First-principles data

| formula | symmetry | case | theory | result |
|---|---|---|---|---|
| rhombohedral MgNbO3 (magnesium niobium oxide) | R3c | - | r2SCAN meta-GGA | largest atomic moment 0.50 μB; magnetisation 0.21 T; size of the spin polarisation at Fermi level 100 %; lead of parallel spins over the best other order 47 meV per magnetic atom |
| MgAl2Te4 | Aem2 | (110) surface | r2SCAN+rVV10 | surface energy 0.55 J/m2 |
| monoclinic Be2Ge2As3P | C2 | - | derived from HSE06, and from the study of doping limits (r2SCAN, against HSE06's band edges) | span between the two doping limits 1.54 eV |
| TlInP2 | I-42d | - | r2SCAN+rVV10 | formation energy -0.09 eV/atom |
| trigonal Al6C5 (aluminum carbide) | P-3m1 | - | r2SCAN meta-GGA | magnetic moment 0.00 μB/atom |
| BeAl2GeN4 | I-42m | - | r2SCAN meta-GGA | volume 9.9 Å³/atom |
| cubic RaPdSi (radium palladium silicide) | P2_13 | (210) surface plane | DFT (PBEsol) | work function 3.04 eV |
| orthorhombic Sc2Te2Se | Imm2 | - | r2SCAN+rVV10 | shear modulus 30 GPa; Young's modulus 73 GPa |
| orthorhombic W2MoAu2Si5 (tungsten molybdenum gold silicide) | Pmmn | - | r2SCAN meta-GGA | magnetic moment 0.00 μB/atom |
| BaTaO2N | Cmc21 | - | r2SCAN+rVV10 | theoretical least direct gap 1.03 eV |
| tetragonal K5Ba3Bi4Hf4O24 | P-42m | - | r2SCAN meta-GGA | formation energy -2.36 eV/atom |
| rhombohedral BaGeF6 | R-3m | - | PBE0 | magnetic moment 0.00 μB/atom |
| orthorhombic TaNiB2 (tantalum nickel boride) | Cmcm | (111) surface plane | r2SCAN meta-GGA | work function 4.65 eV |
| orthorhombic Y2Ti3O7S2 | Cmc2_1 | - | HSE06 hybrid DFT | theoretical least direct gap 2.01 eV; density 4.01 g/cm³ |
| Be2GeSiN4 | I-42m | - | r2SCAN, harmonic | lowest optical phonon at Γ (negative if imaginary) by r2SCAN 314 cm⁻¹; highest phonon at Γ without the LO shift by r2SCAN 886 cm⁻¹; lowest phonon among the waves that double the cell (negative if imaginary) by r2SCAN 193 cm⁻¹; most imaginary phonon (negative, or 0 if there is none) by r2SCAN 0 cm⁻¹; top of the phonon spectrum by r2SCAN 1016 cm⁻¹; mean phonon frequency by r2SCAN 591 cm⁻¹ |
| HfAuGa | P63mc | - | r2SCAN meta-GGA | shear modulus 67 GPa; Young's modulus 173 GPa |
| tetragonal Li2CuAlP2 (lithium copper aluminum phosphide) | P-4m2 | - | HSE06 hybrid DFT | theoretical least direct gap 1.81 eV; density 3.08 g/cm³; energy above competing phases 29 meV/atom |
| Cu6NbO8 | I422 | (100) surface | r2SCAN meta-GGA | adsorption energy of H by r2SCAN -0.86 eV |
| monoclinic NbO(AsO4) | Cc | - | r2SCAN meta-GGA | shear modulus 42 GPa; Young's modulus 100 GPa |
| tetragonal TlAuS2 (thallium gold sulfide) | P42_12 | - | r2SCAN meta-GGA | volume 25.4 Å³/atom |
| tetragonal La2Bi4O8Te | P4/mmm | - | r2SCAN+rVV10 | bulk modulus 58 GPa |
| monoclinic CoAlO3 (cobalt aluminum oxide) | C2/m | - | r2SCAN meta-GGA | bulk modulus 205 GPa |
| rhombohedral Mg3SiTe | R-3m | start: r²SCAN | G0W0@r2SCAN | least direct gap by G0W0 from r2SCAN 2.25 eV; excess of the least direct gap over the band gap by G0W0 from r2SCAN 0.84 eV |
| orthorhombic NbPdTe5 (niobium palladium telluride) | Cmcm | neutral tellurium-site vacancy | r2SCAN+rVV10 | change of the net moment by a vacancy 0.00 μB |